DFT results

crystal; system; method; remark; result
α-cristobalite SiO2(101) with 4.9 single Si-OH groups per nm²; "reaction O-Zr(C5H5)(NMe2)2* + NH3 → O-Zr(C5H5)(NH2)(NMe2)* + HNMe2 (co-reactant's ligand exchange; following O-H* + ZrCp(NMe2)3 → O-Zr(C5H5)(NMe2)2* + HNMe2; the grafted Zr is bonded to one O of the surface), 1.63 nm² simulation cell"; r2SCAN+rVV10; "this method missed its lab check on barriers; a barrierless path may exist; a higher saddle may lie on the way; a lower path may exist; other bonds change too"; "activation barrier (from an intermediate) 1.26 eV; transition-state energy (relative to the separated reactants) -0.16 eV; reverse barrier (from an intermediate) 0.31 eV; overall barrier (largest rise from any state to a later one, desorption included) 1.65 eV"
(100) silicon with a 2×1 dimer reconstruction and every dimer atom singly Cl-terminated; "etch step (*O)(*Si)(*SiCl)SiCl + HCl(g) → (*Si)(*SiCl)SiCl2···*OH (HCl adding across the Si-O back bond; O inserted in one of its back bonds), lateral cell size: 1.18 nm²"; RPBE//r2SCAN+rVV10; r2SCAN+rVV10 missed its lab check on barriers; "activation barrier (from the adsorbed state) 1.85 eV; transition-state energy (relative to the separated reactants) 1.88 eV; reverse barrier 0.06 eV; overall barrier (largest rise from any state to a later one) 1.88 eV"